Simulation summary

orthorhombic LaSnBi (space group Cmcm, orthorhombic) by HSE06 with spin-orbit coupling → narrowing of HSE06's band gap by spin-orbit coupling 0.00 eV, band gap by HSE06 without spin-orbit coupling 0.00 eV
monoclinic BaPd₃P₂ (space group C2/m, monoclinic) by HSE06 with spin-orbit coupling → narrowing of HSE06's band gap by spin-orbit coupling 0.00 eV